DFT results

Crystal  Symmetry  System  Functional  Remark  Isotropic hyperfine parameter a for ¹⁸³W [MHz]
monoclinic HfO2  P21/c  Lu on Hf's site next to W on Hf's site, charge -1, spin 1, about C1 symmetry, nucleus: W with 7 O at 1.99 to 2.19 Å, part of the defect and with the most spin  DFT-HSE06  transition-metal guests' couplings missed their lab check; much of the isotropic part may be the PAW potential's error; the PAW potential made test molecules' isotropic parts too large; the orbital term is left out, and may be large; the isotropic part lacks core polarization; in a test radical the isotropic part was over 25% off the all-electron value  -179
wurtzite aluminum nitride  -  W_Al defect, charge +1, spin 1, about C3v symmetry, nucleus: W with 5 N at 1.97 to 2.72 Å, part of the defect and with the most spin  PBEsol on HSE06 geometries  transition-metal guests' couplings missed their lab check; much of the isotropic part may be the PAW potential's error; the PAW potential made test molecules' isotropic parts too large; the orbital term is left out, and may be large; the isotropic part lacks core polarization  -83.4
HZO  Pc, monoclinic  nearest-neighbor W_Hf–Mg_Hf pair, polar orthorhombic phase, Hf and Zr in alternate (001) planes, charge -1, spin 1/2, about C1 symmetry, nucleus: W with 7 O at 1.92 to 2.27 Å, part of the defect and with the most spin  PBEsol on HSE06 geometries  transition-metal guests' couplings missed their lab check; much of the isotropic part may be the PAW potential's error; the PAW potential made test molecules' isotropic parts too large; the orbital term is left out, and may be large; the isotropic part lacks core polarization  -112